DFT results

## ordered Ba2In0.5Ga2.5Si (Imm2, #44)
DFT (r2SCAN) results
remark: doubtful: the cell and its end members may not have kept one structure
energy of mixing from Ba2Ga3Si and Ba2In3Si in the P-6m2 structure: 8.457 meV/atom

## ordered Ba2In2.5Ga0.5Si (Imm2, #44)
hybrid DFT (HSE06) results
remark: doubtful: the cell and its end members may not have kept one structure
energy of mixing from Ba2Ga3Si and Ba2In3Si in the P-6m2 structure: -7.902 meV/atom